Calculated properties

We ran GGA-PBEsol on a neutral vacancy on the Mo sublattice (v_Mo) in VMoN₂ (space group No. 164) (simulation box of 36 atoms) and found that its average outward displacement of the defect's nearest neighbors is 0.014 angstrom and its maximum host-atom displacement is 0.112 angstrom.